Simulation summary

Co2Ni3 (space group I4/mmm), (110) surface, 6.9 Å film by r2SCAN → calculated electronic band gap 0.00 eV
InSnI3 (space group R-3) by PBEsol → calculated electronic band gap 1.20 eV
BaSeS (space group Cmcm), 2D sheet, 1-layer slab by HSE06+D3 → calculated electronic band gap 2.36 eV
Cu₂NiCo (112̄0) (space group R3m), 7.4 Å thick film by HISS → calculated electronic band gap 0.00 eV
SbAlTe₃ (010) (space group P2₁/m), 8.1 Å thick film by HSE06 → calculated electronic band gap 1.78 eV
Y3Pd2Al (space group P4/mmm) by r2SCAN → calculated electronic band gap 0.00 eV
SnPbS₂ (010) (space group C2/m), 12.3 Å thick film by HSE06 (remark: doubtful: the cells may differ in a second way, such as a distortion that only some of them made, so their differences needn't come from the stated change) → calculated electronic band gap 1.49 eV [lab value: bulk SnPbS2 (Pnma): optical gap = 1.05 eV]
ordered W₀.₆Mo₀.₄S₂ (space group Cm), 2D sheet, 1-layer slab by HISS → calculated electronic band gap 2.26 eV
Sc2In3N5 (space group R3m), (11-20) surface, 5.2 Å film by HISS → calculated electronic band gap 2.06 eV
Ga₃VHf₄ (100) (space group I4/mcm), 10.4 Å thick film by HSEsol → calculated electronic band gap 0.00 eV
MgY2HfO6 (space group P21/c), (010) surface, 11.3 Å film by HISS → calculated electronic band gap 5.38 eV
Pd₂Pt₄Nb, slab cut parallel to the (110) plane, film thickness ~11 Å, plane indexed on the ordered lattice, Zn replacing the outermost Pd atoms by HSE06 → calculated electronic band gap 0.00 eV
Al₃Ti₂ (100) (space group I4/mmm), 5.6 Å thick film by HSE06 → calculated electronic band gap 0.00 eV
NiRhMg₄ (100) (space group I422), 9.3 Å thick film by TM → calculated electronic band gap 0.00 eV
HfCu₂BaSe₄ (001) (space group I222), 12.7 Å thick film by TM → calculated electronic band gap 1.67 eV
GaNiPdMn (100) (space group I4̄m2), 3.8 Å thick film by HSE06 → calculated electronic band gap 0.00 eV